First-principles data

Within DFT-PBEsol, a sheet of HfVS4 is found to have a magnetization M of 0.2 μB per atom. hexagonal LaBr3 (space group P63/m) was studied in PET-MAD-S 1.6 (machine-learned potential) (remark: without LO-TO splitting), where its highest Γ-point phonon frequency equals 159 cm^-1. HgZnS2 (space group R3m) was studied in DFT-PBE, where its elastic constant C33 equals 108.8 GPa, its elastic constant C44 equals 19.79 GPa, its ν (Hill average) equals 0.335, its polycrystalline P-wave velocity equals 3.851 km s⁻¹, its shear sound speed (polycrystalline) equals 1.917 km s⁻¹ and its elastic Debye temperature θ_D equals 223.4 K. Ba2LaNbO6 (space group C2/m) (-3% biaxial strain in the (001) plane) was studied in DFT-PBEsol, where its distance from O to its farthest first-shell neighbor equals 1.996 Å and its perpendicular strain ε_⊥ along the (001) normal equals 3.193 %.